Computed values

Crystal & Symmetry & Method & E$_{form}$ [eV/atom] \\
\hline
half-Heusler HfRhSb & F-43m & r²SCAN+D4 & -1.05 \\